Calculated properties

Task: estimate the r2SCAN+SOC result for Hf<sub>4</sub>IrAg [P4/mmm, no. 123].
Answer: density of states within about 0.4 eV of the Fermi level 0.531 states/eV per atom

Q: What does DFT-PBEsol give for Zr<sub>2</sub>Sn [P4/nmm, no. 129]?
A: The density of states within about 0.4 eV of the Fermi level is 0.798 states/eV per atom and the highest zone-centre vibration of the computed cell is 235.0 cm⁻¹.

Q: What does DFT (r2SCAN) give for ZnHgAl [P4/nmm, no. 129] (remark: doubtful)?
A: The density of states within about 0.4 eV of the Fermi level is 0.285 states/eV per atom.

Task: estimate the DFT (r2SCAN) result for CoIr3Ni [Cm].
Answer: density of states within about 0.4 eV of the Fermi level 1.044 states/eV per atom, spin polarisation near the Fermi level -14.27 %, highest zone-centre vibration of the computed cell 231.3 cm⁻¹, largest spin moment on one atom 1.913 μB and energy of mixing from Ir4Ni and Co4Ni in the I4/m structure 11.00 meV/atom

Q: What does DFT (r2SCAN) give for NbIr<sub>3</sub> [P6<sub>3</sub>/mmc, no. 194]?
A: The density of states within about 0.4 eV of the Fermi level is 0.377 states/eV per atom.

Q: What does r2SCAN+SOC give for V<sub>2</sub>MoW [Pmmm, no. 47]?
A: The density of states within about 0.4 eV of the Fermi level is 0.914 states/eV per atom and the energy of mixing from VMo and VW in the Cmmm structure is 1.187 meV/atom.

Q: What does DFT (LDA) give for In<sub>4</sub>N<sub>3</sub>Sb [Pmm2, no. 25]?
A: The density of states within about 0.4 eV of the Fermi level is 0.175 states/eV per atom.

Q: What does hybrid DFT (HSE06) give for Au<sub>6</sub>ZnCu<sub>2</sub> [P-1, no. 2]?
A: The density of states within about 0.4 eV of the Fermi level is 0.239 states/eV per atom.